Computed values

1. thoreaulite (Ta2SnO6), -2% [010] uniaxial strain: DD-r²SCANH calculated smallest direct gap 3.552 eV
2. AlPS2Se2 (P1): evGW0@r²SCAN calculated smallest direct gap 3.640 eV
3. Ga2AlB2N5 (R3m), 9 GPa: DFT-HSE06 calculated smallest direct gap 4.879 eV
4. TlAg2BiCl6 (R-3): DD-r²SCANH calculated smallest direct gap 4.976 eV
5. Sn3Br4I2 (P-3m1), (0001) plane strained biaxially by -1%: ωB97X calculated smallest direct gap 6.468 eV
6. Cd2TaN3 (C2/m), +2.4% strain along [100], no Poisson relaxation: DFT-r2SCAN calculated smallest direct gap 1.570 eV
7. C12H12O4 (C2/m), 3 GPa: DD-r²SCANH calculated smallest direct gap 7.500 eV
8. ordered Cd0.25Hg0.75Te (I-42m): PBE0 calculated smallest direct gap 0.829 eV
9. Mg2Sc2O5 (P6_3/mmc), -4.5% [1-100] uniaxial strain: DFT-PBEsol calculated smallest direct gap 3.341 eV
10. Mg3Cd3Se5Te (P3m1): DFT-HSE06 calculated smallest direct gap 1.373 eV, hole mass (harmonic mean over directions) 0.379 m_e
11. C23H25NO4 (P-1), 1 GPa: HSE06+D3 calculated smallest direct gap 2.636 eV
12. Zr3N4 (Fd-3m): DFT (LDA) calculated smallest direct gap 0.653 eV [measured: Zr3N4 (cubic (c-Zr3N4), I-43d): band gap = 1.6 eV]
13. ordered In0.6Al0.4P0.2Sb0.8 (C2), (001) plane strained biaxially by -3%: SCAN calculated smallest direct gap 0.791 eV
14. ordered Al0.25Ga0.75SCl (Cm): DSH calculated smallest direct gap 5.921 eV
15. RbSeO2F (P21/m): HSE03 calculated smallest direct gap 4.931 eV
16. ZnCdTe2 (P-4m2), -3% uniaxial strain along [110]: DFT (LDA) calculated smallest direct gap 0.534 eV
17. LiTaSe3 (Pnma): r²SCANh calculated smallest direct gap 0.628 eV
18. ordered CuIn0.5Ga0.5SeTe (C2): B3LYP calculated smallest direct gap 1.185 eV
19. BeSb2 (P21/c), at 5 GPa: PBEsol0 calculated smallest direct gap 1.640 eV
20. PbCd3SeTe3 (Pmm2), (001) plane strained biaxially by -0.5%: B3LYP calculated smallest direct gap 2.622 eV
21. C4H12Ag2N4O8Pt (P2_1/c), 0.5 GPa: HSE06+D3 calculated smallest direct gap 2.936 eV
22. ZnWO4 (I4_1/a): LC-ωPBE calculated smallest direct gap 8.810 eV
23. PbFCl-type BaFI: TPSS calculated smallest direct gap 4.019 eV
24. SrZrN2 (I-42d), 6 GPa: DD-r²SCANH calculated smallest direct gap 4.107 eV